DFT results

* Ag5Ga in C2/m: DFT (r2SCAN) phonon-limited resistivity along the most conductive direction at 300 K 6.37 μΩ cm
* SnHf3O8 in #3: PBE0 calculated bandgap energy 6.3 eV
* LaRuSi in P4/nmm: DFT (r2SCAN) lowest principal value of ρe-ph at 300 K from r2SCAN with any correction for spin-orbit interaction 44.04 μΩ cm
* AlZr4N2 in #63: DFT (r2SCAN) phonon-limited resistivity along the most conductive direction at 300 K 26.40 μΩ cm, resistivity anisotropy ρ_max/ρ_min 2.08, phonon-limited resistivity at 77 K from the Ziman formula (r2SCAN) 3.95 μΩ cm, temperature coefficient of the phonon-limited resistivity at 300 K in r2SCAN 0.406 % per K, τ_Drude (300 K, r2SCAN) 11.1 fs, r2SCAN plasma frequency 3.41 eV
* FePt5 in Cmmm: DFT (r2SCAN) total magnetic moment per atom 0.9 μB per atom
* InGeTe3 in #148: DFT (PBEsol) bulk modulus B 24 GPa
* ThGeS in I4/mmm: r2SCAN+rVV10 crystallographic density Dx 8.37 g/cm³, energy relative to competing phases -103 meV per atom, crystal binding energy relative to isolated atoms 6.11 eV per atom, DOS at the Fermi level 0.22 per eV per atom; vs experiment: ThGeS (tetragonal, P4/nmm): density = 8.46 g/cm³ (powder, X-ray density)
* HfTaNi6 in P-6m2: DFT (r2SCAN) ΔHf -0.4 eV per atom
* Fe in #229, spin-paired calculation: DFT (r2SCAN) ΔHf 1.1 eV per atom
* Al2SiSe in I-42d: DFT (r2SCAN) total magnetic moment per atom 0.0 μB per atom
* AlHf in #123: r2SCAN, for the best-conducting or the mean polarisation (remark: above a zero of ε1 at 1.73 eV that is too damped to count) lowest plasmon energy (best-conducting or mean polarization) 17.01 eV
* Rb2TeF7 in #15: DFT (r2SCAN) largest local moment 0.15 μ_B, Js 0.00 T, lowest energy among non-FM spin configurations, referenced to FM -1 meV per magnetic atom
* TiMnSn4 in P6222: DFT (r2SCAN) largest local moment 3.67 μ_B, Js 0.27 T, absolute value of the spin polarization at EF 11 %, lowest energy among non-FM spin configurations, referenced to FM 47 meV per magnetic atom
* Fe5P4O16 in #2: r2SCAN+U (remark: without LO-TO splitting) highest-frequency Γ mode without LO–TO splitting 1175 cm^-1
* HfHg6 in P4/mmm: DFT (r2SCAN) total magnetic moment per atom 0.0 μB per atom
* MnSc2H6 in #225: DFT (r2SCAN) crystallographic density Dx 3.65 g/cm³, energy relative to competing phases 6 meV per atom, crystal binding energy relative to isolated atoms 3.34 eV per atom, DOS at the Fermi level 0.36 per eV per atom
* CsSb2S4 in P-1: HSE06 with spin-orbit coupling difference between the direct and fundamental band gaps (HSE06+SOC) 0.39 eV, Eg(HSE06) − Eg(HSE06+SOC) 0.01 eV
* InSc3N2 in #194: hybrid DFT (HSE06) V/N 15 Å³/atom
* FeNaO2 in #122: r2SCAN, with a whole hole full-core-hole (FCH) O 1s photoabsorption cross section at the lowest-energy peak 0.618 Mb, position of the lowest-energy peak in the oxygen K-edge X-ray absorption spectrum calculated with a full 1s core hole 531.9 eV, O K-edge energy at the first inflection point (full core hole) 530.1 eV, position of the most intense feature in the oxygen K-edge spectrum calculated with a full 1s hole 535.4 eV
* Sn2AlBa2F11 in #145: DFT (r2SCAN) V/N 16 Å³/atom
* RuTa2 in #139: DFT (r2SCAN) crystallographic density Dx 15.55 g/cm³, energy relative to competing phases 15 meV per atom, crystal binding energy relative to isolated atoms 7.74 eV per atom, DOS at the Fermi level 0.65 per eV per atom
* In2TeS2 in #9, wavelength: 248: HSE06 with independent particles, at long wavelengths HSE06 independent-particle refractive index in the long-wavelength limit 2.56, HSE06 independent-particle birefringence in the long-wavelength limit 0.195
* AgCu2PS4 in Pmn21: r2SCAN+rVV10 crystallographic density Dx 4.49 g/cm³, energy relative to competing phases -2 meV per atom, crystal binding energy relative to isolated atoms 3.75 eV per atom
* Tl5As in #12, (1 0 0) surface plane: DFT (r2SCAN) work function φ 3.7 eV
* CdCu2SiTe2Se2 in #5: DFT (r2SCAN) crystallographic density Dx 5.63 g/cm³, energy relative to competing phases 28 meV per atom, crystal binding energy relative to isolated atoms 3.23 eV per atom
* Cr4GaTe8 in #216: DFT (r2SCAN) total magnetic moment per atom 0.9 μB per atom
* GaFe8 in #148: DFT (r2SCAN) intermediate principal plasma energy normalized to the largest 1, solar-weighted absorptance of a planar surface 38 %, daylight transmittance at a film thickness of 200 nm 0.00 %, plasmonic quality factor −ε1/ε2 at 555 nm 0.16, R(555 nm) 55 %, reflectance difference between polarizations at 555 nm 3 points
* Ga5La3O12 in #230: r2SCANh (remark: without LO-TO splitting) highest-frequency Γ mode without LO–TO splitting 713 cm^-1
* SrLaZnRuO6 in Pc: DFT (r2SCAN) V/N 12 Å³/atom
* Zr2LiN3 in #63: Boltzmann equation in the hybrid HSE06 off-diagonal share of the lattice thermal conductivity at 300 K in an HSE06 BTE calculation 2.60 %, max-to-min anisotropy ratio of the phonon thermal conductivity at 300 K from HSE06 BTE calculations 2.09, lattice contribution to the thermal conductivity at 300 K, minimized over direction (Boltzmann equation, HSE06 hybrid functional) 10.04 W/(m·K), HSE06 mean relative line width of the phonon modes at 300 K from the Peierls-Boltzmann equation 1.81 %, average lattice thermal conductivity at 300 K (HSE06) 14.0 W/(m·K)
* Ti2Ge in #189: r2SCAN, from the optical spectrum Drude plasma frequency 2.67 eV
* Ni5Fe7 in #123, (1 1 2) surface plane: DFT (r2SCAN) E_surf 2.5 J/m^2